DFT results

A slab model of the (001) surface of Cu1 Ni1 (~8 Å thick ({311} of the parent cubic lattice), outermost Cu replaced by Ag) was studied in LDA, where its mean distance to the nearest neighbour equals 2.407 Å, its height between the outermost atoms equals 7.847 Å and its distance from a replaced site to the nearest atom of the rest of the film equals 2.582 Å. Within PBE+D3(BJ), a 2D sheet of Hf1 S1 Se1 (space group C2/m, No. 12) (5 monolayers) is found to have a cleavage energy of 0.4 J/m2. BaHfCCl (space group R3m) was studied in PBE, where its volume equals 21 Å³/atom. Within HSE03, Cd1 O2 Zn1 (space group P4/mmm, No. 123) is found to have a calculated band gap of 0.7 eV. The (110) surface plane of As1 Ni1 Si1 (space group F-43m, No. 216) (slab thickness = 5.9 Å) was studied in LDA, where its work function equals 5.1 eV. S1 Se2 Sn3 (space group P-3m1, No. 164) was studied in PBEsol, where its lattice constant a equals 4.156 Å, its lattice constant c equals 10.17 Å, its density equals 5.962 g/cm³, its mean distance to the nearest neighbour equals 2.924 Å and its shortest distance between two atoms equals 2.884 Å. Al1 As2 In3 N2 (space group P3m1, No. 156) was studied in PBE (remark: doubtful: the cell and its end members may not have kept one structure), where its energy of mixing from Al2NAs and In2NAs in the P3m1 structure equals 102.3 meV/atom. The (11-20) surface plane of Br4 Ca1 Sr1 (space group R-3m, No. 166) (slab thickness = 5.2 Å) was studied in PBE, where its surface energy equals 0.1 J/m2. Within r²SCAN, neutral V_Rh in L21 MnRh2Ti (32 atoms per supercell) is found to have a density of states within about 0.4 eV of the Fermi level of 0.330 states/eV per atom, a spin polarisation near the Fermi level of 24.31 %, a net spin moment of the cell of 37.05 μB and a largest spin moment on one atom of 3.934 μB. A 2D sheet of Mo1 O6 W1 (space group Pmc21, No. 26) (1 monolayer) was studied in rVV10 (remark: doubtful), where its electron affinity equals 7.6 eV. The (11-20) surface plane of Al5 As2 P3 (space group R3m, No. 160) (slab thickness = 5.9 Å) was studied in PET-OMat-S+D3(BJ) (machine-learned potential), where its surface energy equals 1.1 J/m2. The (11-20) surface plane of magnesium germanium nitride (space group P3m1, No. 156) (slab thickness = 8.0 Å) was studied in RPBE, where its ionization energy equals 4.5 eV. Within PBEsol, the (100) surface plane of Mg2 N4 Si1 Sn1 (space group I-4, No. 82) (slab thickness = 4.7 Å) is found to have a calculated band gap of 0.7 eV. The (110) surface plane of C2 Hf1 Zr1 (space group P4/mmm, No. 123) (slab thickness = 7.0 Å) was studied in PBEsol, where its calculated band gap equals 0.0 eV. Within LDA, the (111) surface plane of Fe3 Ge1 (space group Pm-3m, No. 221) (slab thickness = 8.4 Å) is found to have a net moment of 1.7 μB/atom. A 2D sheet of Br1 Cl1 In2 was studied in BLYP (remark: doubtful), where its ionization energy equals 4.8 eV.